First-principles data

Q: What does SevenNet-0 (machine-learned potential) give for neutral antisite Ga on the Al sublattice (site 3 of 3) in Co6GaAl5 in Cmmm (36-atom host supercell, chemical potentials taken from the elemental phases)?
A: The formation energy is 0.66 eV.

Q: What does BEEF-vdW give for a neutral Y vacancy (4-fold site) in Y4RuIr in C2/c (24-atom cell, from the pure elements) (remark: doubtful: it includes the strain energy of another functional's geometry)?
A: The formation energy is 1.97 eV.

Task: estimate the PET-OMat-S (machine-learned potential) result for a neutral Ti vacancy (6-fold site) in Ti6AuAs2 in P31m (27-atom host supercell, chemical potentials taken from the elemental phases).
Answer: formation energy 0.78 eV

Q: What does r2SCAN meta-GGA give for a neutral Co-on-Ni antisite (site 5 of 5) in Co3Ni5 in Pmm2 (32-atom cell, Co-rich)?
A: The formation energy is -0.02 eV.

Q: What does PET-OMAD-S (machine-learned potential) give for a neutral Se vacancy (site 3 of 3) in ordered ZnS0.25Se0.75 in Cm (32-atom host supercell, chemical potentials taken from the elemental phases)?
A: The formation energy is 3.37 eV.

Task: estimate the HSE06 hybrid DFT result for a neutral Rh vacancy (site 3 of 3) in Mo2IrRh5 in Amm2 (32-atom host supercell, chemical potentials taken from the elemental phases) (remark: doubtful: it includes the strain energy of another functional's geometry).
Answer: formation energy 2.66 eV

Q: What does DFT (PBEsol) give for a neutral monovacancy (site 4 of 4) in Se in P2_12_12_1 (32-atom host supercell, chemical potentials taken from the elemental phases) (remark: doubtful: it includes the strain energy of another functional's geometry)?
A: The formation energy is 0.16 eV.

Task: estimate the MACE-MPA-0 (machine-learned potential) result for a neutral O vacancy in Cu7BiO12 in Im-3 (40-atom host supercell, chemical potentials taken from the elemental phases).
Answer: formation energy 0.77 eV